Computed values

PBEsol run on CuAlSn2O6 (Pmm2) finished: density = 6.061 g/cm3, mean nearest-neighbor separation = 2.010 angstrom, a = 3.054 angstrom, b = 7.704 angstrom, c-axis lattice parameter = 4.937 angstrom, Al-site bond length averaged over the 8 nearest neighbours = 2.221 angstrom
r²SCAN run on rock-salt NbC finished: density = 7.745 g/cm3, mean nearest-neighbor separation = 2.241 angstrom, a = 4.481 angstrom, Nb-site bond length averaged over the 6 nearest neighbours = 2.241 angstrom [measured: density = 7.8 g/cm³ (fcc, pyrolytic deposit), a = 4.471 Å (NaCl type, powder, 301 K, X-ray diffraction)]
PBE run on Pb2HfTiO6 (Pmm2) finished: density = 8.785 g/cm3, mean nearest-neighbor separation = 2.054 angstrom, a = 4.054 angstrom, b = 8.011 angstrom, Hf-site bond length averaged over the 5 nearest neighbours = 2.058 angstrom
PBEsol run on Ga2AlBAs4 (Pm) finished: density = 4.885 g/cm3, mean nearest-neighbor separation = 2.269 angstrom, a = 6.361 angstrom, b = 3.819 angstrom, c-axis lattice parameter = 6.674 angstrom, lattice angle β of the conventional cell = 90.12 °
PBEsol run on PdRu (P4/mmm) finished: density = 12.39 g/cm3, mean nearest-neighbor separation = 2.671 angstrom, a = 2.671 angstrom, c-axis lattice parameter = 3.898 angstrom, Pd-site bond length averaged over the 12 nearest neighbours = 2.700 angstrom
PBEsol run on SnSi5C6 (Cm) finished: density = 4.093 g/cm3, mean nearest-neighbor separation = 1.897 angstrom, a = 16.45 angstrom, b = 3.159 angstrom, c-axis lattice parameter = 5.482 angstrom, lattice angle β of the conventional cell = 109.5 °
PBEsol run on TiZn (P-6m2) finished: density = 6.268 g/cm3, mean nearest-neighbor separation = 2.703 angstrom, a = 2.703 angstrom, c-axis lattice parameter = 4.741 angstrom, shortest Zn–X distance (X any atom) = 2.703 angstrom
PBE run on HfZr3O8 (Cmmm) finished: density = 6.168 g/cm3, mean nearest-neighbor separation = 2.109 angstrom
PBE run on PtTiN2 (R-3m) finished: density = 10.56 g/cm3, mean nearest-neighbor separation = 2.157 angstrom, a = 3.179 angstrom, c-axis lattice parameter = 14.61 angstrom, Pt-site bond length averaged over the 6 nearest neighbours = 2.308 angstrom
PBEsol run on Cu2Se (R-3m) finished: density = 5.718 g/cm3, mean nearest-neighbor separation = 2.308 angstrom, a = 7.156 angstrom, c-axis lattice parameter = 8.097 angstrom, Se-site bond length averaged over the 4 nearest neighbours = 2.313 angstrom [measured: a = 4.123, c = 20.449 Å (α, hexagonal axes, structure disputed); Cu2Se (phase not stated): density = 6.84 g/cm³ (294 K)]
PBEsol run on InNi3 (I4/mmm) finished: density = 9.678 g/cm3, mean nearest-neighbor separation = 2.577 angstrom, a = 3.767 angstrom, c-axis lattice parameter = 7.035 angstrom, In-site bond length averaged over the 12 nearest neighbours = 2.606 angstrom
PBE run on IrCu3Al8 (C2) finished: density = 5.452 g/cm3, mean nearest-neighbor separation = 2.516 angstrom, a = 7.706 angstrom, b = 6.085 angstrom, c-axis lattice parameter = 7.973 angstrom, lattice angle β of the conventional cell = 102.7 °